Simulation summary

PBEsol gives polar o-Hf<sub>0.5</sub>Zr<sub>0.5</sub>O<sub>2</sub> with 6.25% of the cations replaced by La and 1.56% of the O sites left vacant as compensation (+1% biaxial strain relative to the polar phase's (001) plane, lowest-energy orientation for this phase, one Hf<sub>15</sub>Zr<sub>15</sub>La<sub>2</sub>O<sub>63</sub> SQS cell) (remark: not checked against measurements) a calculated band gap (counting any defect levels) of 3.49 eV.
HSE06 on r2SCAN+rVV10 geometries predicts that titanium-doped ZrO<sub>2</sub> in the polar Pca2_1 phase, Ti on 12.5% of cation sites (stress-free, single Zr<sub>28</sub>Ti<sub>4</sub>O<sub>64</sub> special quasirandom structure, collective polarization reversal through the Pbcm intermediate with oxygen crossing the cation planes) has a calculated band gap (at the transition state) of 4.67 eV.
HSE06 predicts that wurtzite AlN with Sc on 25% of the cation sites, with the dopants filling whole columns along c (stress-free, Al36Sc12N48 cell) (remark: this method missed its lab check) has a calculated band gap (counting any defect levels) of 4.78 eV.
LDA gives w-GaN:B with B at 8.33% of cation sites (0 GPa, Ga<sub>44</sub>B<sub>4</sub>N<sub>48</sub> quasirandom supercell, single configuration) (remark: the same calculation in HSE06 missed its lab check) a calculated band gap (counting any defect levels) of 2.34 eV.